β-MgAgSb, (100)-plane biaxial strain: +2.25% by CHGNet 0.3.0 (machine-learned potential) (remark: without LO-TO splitting) -> top optical phonon 110 cm-1